monoclinic HfO2 [P21/c], interstitial Rh, charge +2, spin 1/2, about Ci symmetry, nucleus: Hf with 7 O at 2.04 to 2.25 Å and 1 Rh at 2.57 Å, 2.57 Å from the atom with the most spin, mean of 2 alike by PBEsol on HSE06 geometries (remark: hardly checked against measurements for such a metal; the isotropic part lacks core polarization) → ¹⁷⁷Hf Fermi contact hyperfine interaction -2.49 MHz, axial part (A∥ − A_iso)/2 of the ¹⁷⁷Hf hyperfine tensor 0.54 MHz
ZrHfO4 [Pc, no. 7], Hf-site Sr next to Hf-site W (Sr_Hf–W_Hf), polar orthorhombic phase, Hf and Zr in alternate (001) planes, charge -2, spin 1, about C1 symmetry, nucleus: Hf with 7 O at 2.04 to 2.25 Å, 3.49 Å from the atom with the most spin by r²SCAN on HSE06 geometries (remark: hardly checked against measurements for such a metal; the isotropic part lacks core polarization) → ¹⁷⁷Hf Fermi contact hyperfine interaction 6.61 MHz, axial part (A∥ − A_iso)/2 of the ¹⁷⁷Hf hyperfine tensor 0.33 MHz
HfSiO4 [I41/amd], Sb on Hf's site, charge 0, spin 1/2, about D2d symmetry, nucleus: Hf with 8 O at 2.11 to 2.26 Å, 6.59 Å from the atom with the most spin, mean of 4 alike by PBEsol on HSE06 geometries (remark: this charge is never the stable one; the isotropic part lacks core polarization) → ¹⁷⁷Hf Fermi contact hyperfine interaction 4.39 MHz, axial part (A∥ − A_iso)/2 of the ¹⁷⁷Hf hyperfine tensor 0.30 MHz
AlN, Al-site Ge next to Al-site Hf (Ge_Al–Hf_Al), charge +1, spin 1/2, about C1 symmetry, nucleus: Hf with 4 N at 2.02 to 2.08 Å, part of the defect, 2.89 Å from the atom with the most spin by PBEsol on HSE06 geometries (remark: this charge is never the stable one; the isotropic part lacks core polarization) → ¹⁷⁷Hf Fermi contact hyperfine interaction 53.9 MHz, axial part (A∥ − A_iso)/2 of the ¹⁷⁷Hf hyperfine tensor 16.7 MHz
beta-Si3N4 [P63/m], Al on Si's site next to Hf on Si's site, charge 0, spin 1/2, about Cs symmetry, nucleus: Hf with 5 N at 1.97 to 2.78 Å, part of the defect, 2.02 Å from the atom with the most spin by DD-PBE0 on HSE06 geometries (remark: the isotropic part lacks core polarization) → ¹⁷⁷Hf Fermi contact hyperfine interaction -26.6 MHz, axial part (A∥ − A_iso)/2 of the ¹⁷⁷Hf hyperfine tensor 5.37 MHz
cubic Y2O3 [Ia-3], Hf on Y's site next to interstitial H, charge +1, spin 1/2, on the Y site with 6 O at a mean 2.28 Å, about C1 symmetry, nucleus: Hf with 6 O at 2.11 to 2.12 Å, part of the defect, 4.42 Å from the atom with the most spin by PBEsol on HSE06 geometries (remark: this charge is never the stable one; the isotropic part lacks core polarization) → ¹⁷⁷Hf Fermi contact hyperfine interaction 7.16 MHz, axial part (A∥ − A_iso)/2 of the ¹⁷⁷Hf hyperfine tensor 0.76 MHz